TiV2Ga3 (Cmmm) (+2.4% uniaxial strain along [010]) was studied in HSE06 hybrid DFT, where its N(E) within ~0.2 eV of EF equals 0.313 states/eV per atom, its strain energy per atom equals 3.079 meV atom⁻¹ and its uniaxial stress (+ tensile, − compressive) equals 2.925 GPa. HfTiMoNi (No. 99) was studied in HSE06 hybrid DFT, where its N(E) within ~0.2 eV of EF equals 0.608 states/eV per atom. Hf2V2C3N (Pmmm) (on the lattice of Hf2Ta2C3N) was studied in r2SCAN meta-GGA, where its N(E) within ~0.2 eV of EF equals 0.405 states/eV per atom. Within optB88-vdW, Pb4SiGe3 (R3m) is found to have a N(E) within ~0.2 eV of EF of 0.421 states/eV per atom. Within DFT (PBEsol), GaGe (P4/nmm) is found to have a N(E) within ~0.2 eV of EF of 0.447 states/eV per atom, a Drude plasma energy ħω_p averaged over directions of 12.05 eV, a Drude ħω_p (ab-plane component) of 11.93 eV, an intraband plasma energy for polarisation parallel to the c axis of 12.29 eV, a direction-averaged ρλ of 5.326 10⁻¹⁶ Ω m² and a basal-plane ρλ of 5.337 10⁻¹⁶ Ω m². ZrAgAl₂ (No. 123) was studied in HSE06 hybrid DFT, where its N(E) within ~0.2 eV of EF equals 0.290 states/eV per atom and its avg. Fermi velocity vF equals 7.255 10⁵ m/s. SrRu₂GeAs (No. 107) (+3% biaxial strain in the (001) plane) was studied in SCAN, where its N(E) within ~0.2 eV of EF equals 0.466 states/eV per atom. Within HSE06 hybrid DFT, Mg₅InAl (No. 123) (remark: doubtful: the k-mesh, or the interpolation on it, may be too coarse) is found to have a N(E) within ~0.2 eV of EF of 0.300 states/eV per atom. Sr₂PtAl (No. 160) (-2% uniaxial strain along [11-20]) was studied in r2SCAN meta-GGA, where its N(E) within ~0.2 eV of EF equals 0.765 states/eV per atom, its avg. Fermi velocity vF equals 4.477 10⁵ m/s, its strain energy per atom equals 0.520 meV atom⁻¹ and its uniaxial stress (+ tensile, − compressive) equals -0.262 GPa. Within r2SCAN+rVV10, MgPt₂Si₂ (No. 12) is found to have a N(E) within ~0.2 eV of EF of 0.260 states/eV per atom. Within DFT (PBEsol), hexagonal NiTe is found to have a N(E) within ~0.2 eV of EF of 0.552 states/eV per atom and an avg. Fermi velocity vF of 5.238 10⁵ m/s. ZnZrIrNi (No. 216) (on the lattice of MgZrIrNi) was studied in HSE06 hybrid DFT, where its N(E) within ~0.2 eV of EF equals 0.287 states/eV per atom. β1-Cu3Al (Fm-3m) (-1.5% uniaxial strain along [111]) was studied in r2SCAN meta-GGA, where its N(E) within ~0.2 eV of EF equals 0.254 states/eV per atom, its avg. Fermi velocity vF equals 12.21 10⁵ m/s, its strain energy per atom equals 2.576 meV atom⁻¹ and its uniaxial stress (+ tensile, − compressive) equals -4.737 GPa. Within r2SCAN meta-GGA, Ni₅Cu (No. 123) is found to have a N(E) within ~0.2 eV of EF of 1.136 states/eV per atom, an electron spin polarization in an energy window around EF of -72.57 % and a maximum spin magnetic moment on a single atom of 0.783 μ_B. Ti₂PtPdGa₂ (No. 187) (at 12 GPa) was studied in r2SCAN-L, where its N(E) within ~0.2 eV of EF equals 0.581 states/eV per atom. GdAuZn₂Ga (No. 119) was studied in WC, where its N(E) within ~0.2 eV of EF equals 0.565 states/eV per atom, its electron spin polarization in an energy window around EF equals -7.49 % and its maximum spin magnetic moment on a single atom equals 6.970 μ_B. Co₇Al (No. 225) was studied in r2SCAN meta-GGA, where its N(E) within ~0.2 eV of EF equals 0.669 states/eV per atom, its electron spin polarization in an energy window around EF equals -63.52 % and its maximum spin magnetic moment on a single atom equals 1.913 μ_B. Within LAK, rutile VO₂ (No. 136) (-1% uniaxial strain along [110]) is found to have a N(E) within ~0.2 eV of EF of 0.429 states/eV per atom, an electron spin polarization in an energy window around EF of 100 % and a maximum spin magnetic moment on a single atom of 1.130 μ_B. Within WC, InAuSn (F-43m) is found to have a N(E) within ~0.2 eV of EF of 0.350 states/eV per atom and an avg. Fermi velocity vF of 10.66 10⁵ m/s. Within r2SCAN+SOC, Ta₂Nb₂Pt (No. 8) (+2.4% uniaxial strain along [010]) is found to have a N(E) within ~0.2 eV of EF of 0.752 states/eV per atom. ZnZr (P-3m1) (on the lattice of MgZr) was studied in r2SCAN meta-GGA, where its N(E) within ~0.2 eV of EF equals 0.840 states/eV per atom, its avg. Fermi velocity vF equals 3.044 10⁵ m/s, its Drude plasma energy ħω_p averaged over directions equals 3.392 eV, its Drude ħω_p (ab-plane component) equals 3.708 eV, its intraband plasma energy for polarisation parallel to the c axis equals 2.649 eV and its direction-averaged ρλ equals 17.72 10⁻¹⁶ Ω m². Y₄FeRuNi₂ (No. 139) (-2.25% biaxial strain in the (110) plane) was studied in HSE06 hybrid DFT, where its N(E) within ~0.2 eV of EF equals 0.284 states/eV per atom, its strain energy per atom equals 11.99 meV atom⁻¹ and its average in-plane stress (σxx + σyy)/2 (tensile > 0) equals -4.777 GPa. Within HSEsol+SOC, AgY2 (P4/mmm) (on the lattice of MgY2) is found to have a N(E) within ~0.2 eV of EF of 1.039 states/eV per atom. Within r2SCAN meta-GGA, CaMgPd₂Ge₂ (No. 164) is found to have a N(E) within ~0.2 eV of EF of 0.410 states/eV per atom, a Drude plasma energy ħω_p averaged over directions of 5.602 eV, a Drude ħω_p (ab-plane component) of 6.537 eV, an intraband plasma energy for polarisation parallel to the c axis of 2.949 eV, a direction-averaged ρλ of 11.97 10⁻¹⁶ Ω m² and a basal-plane ρλ of 9.192 10⁻¹⁶ Ω m². Ru₂AlSi (No. 225) (+1% uniaxial strain along [110]) was studied in mTASK, where its N(E) within ~0.2 eV of EF equals 0.362 states/eV per atom and its avg. Fermi velocity vF equals 7.211 10⁵ m/s. Within HSE12, InGa₂Zn (No. 47) (remark: doubtful: the k-mesh, or the interpolation on it, may be too coarse) is found to have a N(E) within ~0.2 eV of EF of 0.313 states/eV per atom and an avg. Fermi velocity vF of 11.16 10⁵ m/s. Within TM, ZrMo2B2 (I4/mmm) (on the lattice of ZrV2B2) is found to have a N(E) within ~0.2 eV of EF of 0.283 states/eV per atom. Within r2SCAN-L, Cu₂GeTe₃ (No. 44) (-2.25% uniaxial strain along [001], other dimensions held) is found to have a N(E) within ~0.2 eV of EF of 0.167 states/eV per atom. Within PBEsol+SOC, VW₂CN₂ (No. 5) (at 5 GPa) is found to have a N(E) within ~0.2 eV of EF of 0.328 states/eV per atom. Within DFT-LDA, Ba₂AlAu (No. 38) is found to have a N(E) within ~0.2 eV of EF of 0.750 states/eV per atom and an avg. Fermi velocity vF of 3.083 10⁵ m/s. Cu3Si2 (R-3m) was studied in AM05, where its N(E) within ~0.2 eV of EF equals 0.259 states/eV per atom. ZrS (No. 129) was studied in DFT (PBEsol), where its N(E) within ~0.2 eV of EF equals 0.663 states/eV per atom, its GH equals 58.97 GPa, its polycrystalline Young's modulus (Hill) equals 155.0 GPa, its elastic stiffness constant C11 equals 215.7 GPa, its elastic stiffness constant C12 equals 155.3 GPa and its elastic stiffness constant C13 equals 75.85 GPa.